Simulation summary

According to HSE06 hybrid DFT, NbRuRhPt (space group Pmmm) has a mean atomic volume of 14.5 A^3/atom.
At the r2SCAN meta-GGA level, B2NP (space group P-4m2) shows a lowest zone-center optical phonon frequency (negative if imaginary) of 268.1 cm^-1, a mean high-frequency relative permittivity of 7.432 and a polarization-averaged long-wavelength refractive index of 2.726.
According to HSE06 hybrid DFT, ScSbCr2O6 (space group R3) (remark: not the ground state) has a calculated electronic band gap of 2.83 eV.
According to r2SCAN+rVV10, PbGeSi (space group C2/m) has a calculated electronic band gap of 0.00 eV.